Calculated properties

r2SCAN gives La<sub>8</sub>Ga<sub>2</sub>Sb [C2/m, monoclinic] a lightness in the CIE L*a*b* color space of 83, a CIELAB a* of -1, a color parameter b* of 3 and a chroma in the CIE L*a*b* colour space of 3.

r2SCAN+rVV10 shifted to the HSE06 gap gives MgAl<sub>2</sub>Te<sub>2</sub>Se<sub>2</sub> [C2, monoclinic] a n (λ = 589 nm, E nearly ⊥ bc) of 2.57, a real part of the refractive index for E ∥ b at 589 nm of 2.57 and a refractive index (589 nm, 8° from c) of 2.58.

r2SCAN gives InGa<sub>2</sub>Sn [Pmmn, orthorhombic] an average atomic basin volume of indium from Bader analysis of 24.6 Å^3, an average atomic basin volume of gallium from Bader analysis of 20.3 Å^3 and an average atomic basin volume of tin from Bader analysis of 26.5 Å^3.

r2SCAN predicts that Cr<sub>5</sub>Ir [P4/mmm, tetragonal] has a V/N of 13.2 Å³ per atom.

r2SCAN gives AuSb<sub>2</sub>O<sub>6</sub> [P4<sub>2</sub>/mnm, tetragonal] a DOS at the Fermi level (SOC included) of 0.19 per eV per atom.

r2SCAN gives Ba2Ca7 [P-62m] an average partial charge on barium by Bader partitioning of 0.28 e and an average partial charge on calcium by Bader partitioning of -0.08 e.

r2SCAN predicts that V<sub>4</sub>GaSnN<sub>2</sub> [P-6m2, hexagonal] has a plasma frequency ω<sub>p</sub> of 2.84 eV, an RMS Fermi velocity of 2.75 ×10⁵ m/s, a product of resistivity and mean free path of 20.0 ×10⁻¹⁶ Ω m², a smallest principal plasma frequency of 1.20 eV, a maximum plasma energy ħω_p of 3.37 eV and a figure of merit ρλ along the optimal transport axis of 14.2 ×10⁻¹⁶ Ω m².

HSE06 gives CsRbFeBr4 [P-1] a size of the largest magnetic moment inside any iron atomic sphere of 3.52 μB.

r2SCAN gives Pd8GeSb2 [C2/m] an imaginary part of the interband dielectric function at 3 eV of 9.7 and an imaginary part of the interband dielectric function at 5 eV of 6.9.

r2SCAN predicts that Ir<sub>2</sub>PdZn<sub>9</sub> [P4/mmm, tetragonal] has an imaginary part of the interband dielectric function at 0.5 eV of 145, an imaginary part of the interband dielectric function at 0.75 eV of 70, an imaginary part of the interband dielectric function at 1 eV of 39, an imaginary part of the interband dielectric function at 1.25 eV of 21, an imaginary part of the interband dielectric function at 1.5 eV of 12 and an imaginary part of the interband dielectric function at 2 eV of 7.3.

r2SCAN predicts that YAlWO<sub>6</sub> [P-31c, trigonal] has a V/N of 11.8 Å³ per atom.

r2SCAN+rVV10 predicts that SrInI<sub>2</sub>Br [Cmcm, orthorhombic] has a m<sub>e</sub>* along a of 0.36 m₀, an electron effective mass along the c axis of 0.56 m₀ and a m<sub>e</sub>*[010] of 1.3 m₀.

r2SCAN+rVV10 gives C<sub>14</sub>H<sub>8</sub>Cu<sub>2</sub>N<sub>14</sub> [P2<sub>1</sub>/c, monoclinic] an n-type DOS effective mass of 15 m₀, a conduction band effective density of states N<sub>c</sub> at 300 K of 1.5e+21 cm⁻³, a spacing of the two lowest conduction bands in the spin channel of the CBM of 0.00 eV, an effective mass of holes of 5.5 m₀, a m*<sub>DOS</sub>,h of 5.3 m₀ and an effective density of states in the valence band at 300 K of 3.1e+20 cm⁻³.

r2SCAN gives TiPdAs [P-62m, hexagonal] a DOS(E<sub>F</sub>) of 0.13 per eV per atom.

r2SCAN+U predicts that K<sub>2</sub>CrF<sub>5</sub> [C2/c, monoclinic] has an n-type DOS effective mass of 11 m₀, a conduction band effective density of states N<sub>c</sub> at 300 K of 8.6e+20 cm⁻³, a spacing of the two lowest conduction bands in the spin channel of the CBM of 0.80 eV, a m*<sub>DOS</sub>,h of 31 m₀, an effective density of states in the valence band at 300 K of 4.3e+21 cm⁻³ and a spacing between the uppermost valence band and the next one of like spin of 0.24 eV.

HSE06 gives C<sub>28</sub>H<sub>24</sub>Cd<sub>2</sub>N<sub>6</sub>O<sub>12</sub> [P-1, triclinic] a calculated electronic band gap of 3.72 eV.